Calculated properties

cubic Cd$_3$Te$_4$Zn (P$\bar{4}$3m) was studied in bond-order (force field), where its energy of mixing from ZnTe and CdTe in the F-43m structure equals 10.14 meV/atom.
cubic CdTe$_4$Zn$_3$ (P$\bar{4}$3m) was studied in PBE, where its energy of mixing from ZnTe and CdTe in the F-43m structure equals 10.00 meV/atom.